Calculated properties

Al6NiIrTi4 in Imm2, #44 by r2SCAN => mass per unit volume 5.603 g cm⁻³, avg. NN distance rNN 2.718 Å, lattice parameter a 3.861 Å, lattice constant b 3.880 Å, c lattice constant 23.91 Å, mean distance between the iridium site and the 12 closest atoms 2.759 Å
ZnCuNiY in R3m, #160, ε_[11-20] = -1%, uniaxial by optB88-vdW => DOS near EF (about ±0.2 eV) 0.568 states/eV per atom, average vF 5.124 10⁵ m/s
Mo4ZrHfO16 in C2, #5, biaxially strained by +1% in the (001) plane by GW (G₀W₀@r²SCAN) => calculated direct band gap 4.687 eV, median optical excitation energy 8.601 eV
Co4Ba4SiGe3 in I4mm, #107 by PET-OMAD-S (machine-learned potential) => mean atomic volume 26 Å^3/atom